First-principles data

BaSiAt (I-4) by DFT-r2SCAN => ε∞ (r2SCAN) 5.03
NaScTi7O16 (Pmm2, #25) by B3LYP => magnetic moment 0.00 μB/atom
La6IrO12 (R-3, #148) by DFT-r2SCAN => ΔHf -3.13 eV per atom
perovskite sodium manganese trifluoride by r²SCAN+U, at 0 K, by one route => Psp 0 μC cm⁻²